Simulation summary

[r2SCAN+rVV10//rev-vdW-DF2] Co(CH3CH(CH3)NCHCNCH(CH3)CH3)(iPr-dad) adsorbed on Co/Si-terminated CoSi2(110), iPr-dad: 1,4-diisopropyl-1,4-diazabutadiene (remark: the same calculation in rev-vdW-DF2 missed its lab check): formation energy taking Co(s), CH4(g), NH3(g) and H2(g) as the reference states = 14.39 eV
[DFT (r2SCAN)] an O vacancy near the interface of amorphous La2O3 on amorphous SiO2, 2.9 Å into the amorphous La2O3 from interface 2, at a site bonded to 4 La, Fermi level at the VBM of amorphous La2O3, against O2 molecules (remark: one site in one model; includes a wider rearrangement of the stack; not converged with the cell's size; a lower structure may be missing; not checked against measurements): ΔHf (q = +2) = -0.45 eV
[rev-vdW-DF2] AlH adsorbed on Al-terminated D023-ZrAl3(110) (remark: this method missed its lab check): formation energy with respect to solid Al and gas-phase H2 = -0.05 eV
[optB88-vdW//rev-vdW-DF2] CHOH on C2H5-precovered Ru(0001) (4.9 C2H5/nm²), supercell area of 1.02 nm² (remark: the same calculation in rev-vdW-DF2 missed its lab check on clean surfaces; the layer rearranges into a higher form than its reference, and a lower one may exist; an adsorbed state may be short-lived; the layer has a lower arrangement that the search missed; the search may have missed a lower arrangement of the layer): E_form (ref. CH4(g), H2O(g), H2(g)) = 1.51 eV, adsorption energy difference from the bare surface (positive if weaker) = 0.34 eV
[rev-vdW-DF2] CH3CH2O on PF3-precovered Ir(111) (2.9 PF3/nm²), supercell area of 1.03 nm² (remark: this method missed its lab check on clean surfaces): E_form (ref. CH4(g), H2O(g), H2(g)) = 1.49 eV, adsorption energy difference from the bare surface (positive if weaker) = 0.01 eV
[optB88-vdW//rev-vdW-DF2] COOH on Rh(111) with 2.5 Me-amd nm⁻² preadsorbed, 1.57 nm² cell, Me-amd: N,N'-dimethylacetamidinate (remark: the same calculation in rev-vdW-DF2 missed its lab check on clean surfaces): E_form (ref. H2O(g), CH4(g), H2(g)) = 0.75 eV
[r2SCAN+rVV10//rev-vdW-DF2] SiCl3 adsorbed on Si-terminated Mo3Si(110) precovered with 8.9 O per nm², supercell area of 1.35 nm² (remark: the same calculation in rev-vdW-DF2 missed its lab check on clean surfaces; the layer has a lower arrangement that the search missed): E_form (ref. HCl(g), SiH4(g), H2(g)) = -2.99 eV
[rev-vdW-DF2] SiH3* on Co/Si-terminated CoSi(100) precovered with 3.4 CH2CHCH2/nm², supercell area of 1.17 nm² (remark: this method missed its lab check on clean surfaces; the layer rearranges into a higher form than its reference, and a lower one may exist): formation energy ΔEf with respect to gaseous SiH4 and H2 = -0.83 eV, adsorption energy difference from the bare surface (positive if weaker) = 0.38 eV